Simulation summary

CrBaCsF₅ (space group I4/mmm, #139) was studied in r²SCAN+U+rVV10, where its energy of the lowest non-ferromagnetic order relative to the ferromagnetic state equals -85 meV per magnetic atom.